{"formula": "tetragonal RbK2Br3", "sg": "I4/mmm", "xc": "r2SCAN+rVV10", "theoretical band-gap energy [eV]": 4.96}
{"formula": "Sr3W2O9", "sg": "R-3m", "xc": "HSE06", "theoretical band-gap energy [eV]": 4.00}